At the HSEsol level, AlBN<sub>2</sub> [No. 156] (uniaxially strained by -3% along [11-20]) shows a calculated minimum vertical band gap of 6.309 eV.
At the PW91 level, Pb2LaTaO6 [R-3] shows a ΔE<sub>f</sub> of -2.49 eV per atom.
At the DFT-PBE level, AlFeLu [No. 38] shows a maximum local spin moment of 1.940 μ_B.
According to revPBE, Mo<sub>6</sub>SiAs [No. 200] has a N(E) within ~0.2 eV of E<sub>F</sub> of 0.511 states/eV per atom.
At the PET-OMat-S (machine-learned potential) level, Al<sub>2</sub>AsSb [No. 115] (at the lattice parameters of Ga<sub>2</sub>AsSb) shows a G<sub>H</sub> of 32.68 GPa, a Hill-averaged Young's modulus of 82.09 GPa, an elastic modulus C<sub>11</sub> of 106.3 GPa, an elastic modulus C<sub>12</sub> of 21.70 GPa, an elastic modulus C<sub>13</sub> of 41.16 GPa and an elastic modulus C<sub>33</sub> of 83.70 GPa.
At the rVV10 level, Ge<sub>3</sub>Si [No. 115] shows a lowest zone-center optical phonon frequency (negative if imaginary) of 83.52 cm^-1.
At the EAM (force field) level, AuCoMg [No. 38] (remark: doubtful: it relaxed to a cell whose proportions differ from the given one's by over 8%) shows a cell volume per atom of 16.2 A^3/atom.
At the DFT (LDA) level, HgZnSe<sub>2</sub> [No. 115] (remark: doubtful) shows an elastic modulus C<sub>44</sub> of 30.44 GPa, a VRH Poisson's ratio of 0.358, a polycrystalline longitudinal sound velocity of 3.572 km/s, a speed of sound (shear waves, polycrystal) of 1.679 km/s and a Θ<sub>D</sub> (elastic) of 193.1 K.